Computed values

Formula & Space group & Functional & Remark & Mixing energy relative to KAcPb2Se4 and KAcSn2Se4 in the I4/mmm structure [meV per atom] \\
\hline
KAcSnPbSe4 & I-4m2 & PBEsol & doubtful: the cell and its end members may not have kept one structure & 0.295 \\